Compound & Symmetry & Theory & Remark & Top optical phonon [cm⁻¹] \\
\hline
barium uranium silver sulfide (Ba$_{2}$UAg$_{2}$S$_{5}$) & C2/m & PET-OMat-S+D3(BJ) (machine-learned potential) & without LO-TO splitting & 303 \\